compound & space group & case & functional & remark & defect formation energy [eV] \\
\hline
ordered Sn$_{0.5}$Ge$_{0.5}$Si$_2$N$_4$ & Pm, no. 6 & neutral N-site vacancy (site 2 of 8), 28-site supercell, all Δμ = 0 relative to the elemental phases & LAK & doubtful: it includes the strain energy of another functional's geometry & 3.1 \\
WSrBa$_2$O$_6$ & R-3, no. 148 & neutral antisite W on the Ba sublattice, 30-site supercell, all Δμ = 0 relative to the elemental phases & BLYP & doubtful: it includes the strain energy of another functional's geometry & 6.2 \\
Hf2CN & C2/m & neutral Hf vacancy (site 1 of 3), 24-atom cell, from the pure elements & GGA-PBE & - & 5.9 \\
TaNb4N5 & P-6m2 & neutral Nb-on-Ta antisite, 40-atom cell, from the pure elements & GGA-PBEsol & - & 0.0 \\
ordered CdIn$_{0.5}$Ga$_{1.5}$O$_4$ & R-3m, no. 166 & neutral antisite Cd on the Ga sublattice, 28-site supercell, all Δμ = 0 relative to the elemental phases & GGA-PBE & - & 3.7 \\
Si$_6$GeC$_5$ & P31m, no. 157 & neutral H interstitial defect, 36-site supercell, all Δμ = 0 relative to the elemental phases & GGA-PBE & - & 2.1 \\
ordered W$_{0.25}$Mo$_{0.75}$Se$_{0.75}$S$_{0.75}$Te$_{0.5}$ & Pm, no. 6 & neutral Te-site vacancy (next to 1 Mo and 2 W), 24-site supercell, all Δμ = 0 relative to the elemental phases & PBE+D3(BJ) & - & 2.3 \\
α-quartz silicon(IV) oxide & P3$_2$21, no. 154 & neutral O interstitial, supercell size: 27 atoms, chemical potential limit: O-rich & LDA & - & 1.8 \\